Calculated properties

Calculations on the removal of one surface atom as SiI(g) on Si(111) with one H on every top Si atom after H→I exchange of 0.9 per nm² (simulation cell with a 1.15 nm² cross-section parallel to the surface) with HSE06//r2SCAN+rVV10 (remark: not checked against measurements; an upper bound) yield a minimum removal energy over the sites sampled, any ligands coming from the surface of 6.31 eV.